When Fe2Co (space group P-3m1, #164) is calculated with DFT-PBEsol, the elastic Debye temperature is 525.5 K. When ordered Mg0.5Cd0.5S (space group Cm, #8) is calculated with DFT-PBEsol, the elastic Debye temperature is 262.1 K. We ran MACE-MPA-0 (machine-learned potential) on ordered Sn0.2Ge0.4Si0.4 (space group C2/m, #12) and found that its elastic Debye temperature is 310.9 K. We ran PET-OMAD-S (machine-learned potential) on Cd4LaLi (space group Pmma, #51) and found that its elastic Debye temperature is 151.6 K. We ran PET-OMAD-S (machine-learned potential) on Ga6P5As (space group C2) and found that its elastic Debye temperature is 382.4 K. When PdAu2Zn6 (space group C2/m, #12) is calculated with DFT-PBEsol, the elastic Debye temperature is 264.2 K. When Mg6STeSe4 (space group C2/m, #12) is calculated with DFT-HSE06, the elastic Debye temperature is 389.5 K. We ran DFT-r2SCAN on LaZnSi (space group Cmcm, #63) and found that its elastic Debye temperature is 384.1 K.